We ran r2SCAN-L on a neutral Ca-on-Ag antisite (Ca_Ag) (9-fold site) in Ca5Ag3 [Fmmm] (32-atom cell) and found that its density of states within about 0.4 eV of the Fermi level is 0.762 states/eV per atom.

We ran HSE12s on a Hf2CuZn6(0001) slab [P-3m1] (11.1 Å film) (remark: doubtful: it includes the strain energy of another functional's geometry) and found that its surface energy is 1.11 J/m².